Calculated properties

WTi2VC4(11-20) surface (R3m), 7.5 Å thick film | r2SCAN+SOC | mean density of states in a window of roughly ±0.2 eV centred on E_F: 0.373 states/eV per atom
Au6Cu5In, film with its surfaces parallel to the (001) planes, slab thickness ca. 13 Å, Miller indices {110} in the underlying cubic lattice, Pt substitution at the outermost Au positions | N12 | mean density of states in a window of roughly ±0.2 eV centred on E_F: 0.326 states/eV per atom
TaCoTe5 (Cmcm), free-standing 2D crystal, thickness of 2 layers | r2SCAN+rVV10 | mean density of states in a window of roughly ±0.2 eV centred on E_F: 0.489 states/eV per atom
TaCo4Al5(110) surface (P4/mmm), 8.0 Å thick film | WC | mean density of states in a window of roughly ±0.2 eV centred on E_F: 0.705 states/eV per atom
Au2AgZn4 (R-3m), (10-11) surface, 3.7 Å film | DFT (r2SCAN) | mean density of states in a window of roughly ±0.2 eV centred on E_F: 0.277 states/eV per atom
V4NiGa (Cmmm) | DFT (r2SCAN) | mean density of states in a window of roughly ±0.2 eV centred on E_F: 0.670 states/eV per atom
Sc4AsSe4 (I4/m), (110) surface, 18.0 Å film | DFT-PBEsol | mean density of states in a window of roughly ±0.2 eV centred on E_F: 0.305 states/eV per atom
Mn3P (Cmcm), (001) surface, 5.2 Å film | DFT (r2SCAN) (remark: not the ground state) | mean density of states in a window of roughly ±0.2 eV centred on E_F: 0.566 states/eV per atom | spin polarization near the Fermi level: -20.98 % | maximum site-projected spin moment: 3.994 μB